Simulation summary

crystal  space group  method  remark  result
GaRuSb$_3$Y  P4/nmm  r2SCAN+rVV10  -  formation energy -0.62 eV per atom
Ag$_2$O$_5$Zn$_2$  P2$_1$/c  r2SCAN meta-GGA  -  net magnetic moment 0.00 μB per atom
TlMg2OsO6  P-1  HSE06 hybrid DFT  -  theoretical least direct gap 1.39 eV; density 7.47 g/cm³
PtIr2O6  P21/c  r2SCAN meta-GGA  -  net magnetic moment 0.00 μB per atom
C$_6$Hf$_5$Nb  C2/m  r2SCAN meta-GGA  -  bulk modulus 258 GPa
PrPt2  Fd-3m  r2SCAN meta-GGA  4f moments left out  net magnetic moment 0.00 μB per atom
BO$_6$PdTa  P-3  r2SCAN meta-GGA  -  volume 11.4 Å³ per atom
F$_6$GaMgNO  Ima2  r2SCAN meta-GGA  -  bulk modulus 49 GPa
InN$_5$TiZr$_2$  Cmcm  r2SCAN meta-GGA  -  density 6.42 g/cm³; energy above competing phases 125 meV/atom; cohesive energy 5.99 eV/atom
AgZn2InTe4  I-4  r2SCAN+rVV10  -  bulk modulus 49 GPa
Ge$_3$Hf  Cmcm  r2SCAN meta-GGA  -  density 9.13 g/cm³; energy above competing phases 108 meV/atom; cohesive energy 4.75 eV/atom; states at Fermi level 0.25 per eV per atom
Ga$_3$O$_6$Zr  P2$_1$/c  r2SCAN meta-GGA  -  density 5.88 g/cm³; energy above competing phases 51 meV/atom; cohesive energy 5.59 eV/atom
CoS$_5$Sb$_2$Sr  P4/mbm  r2SCAN meta-GGA  the magnetic order is undecided  largest atomic moment 1.10 μB; magnetisation 0.06 T; size of the spin polarisation at Fermi level 21 %; lead of parallel spins over the best other order 1 meV per magnetic atom
HfPtSe$_6$Te  P2/m  r2SCAN+rVV10  -  density 7.22 g/cm³; cohesive energy 4.12 eV/atom
B$_4$Cr$_5$  Immm  r2SCAN meta-GGA  -  net magnetic moment 0.04 μB per atom
CdO$_2$Ra  I4/mcm  HSE06 hybrid DFT  -  theoretical least direct gap 2.64 eV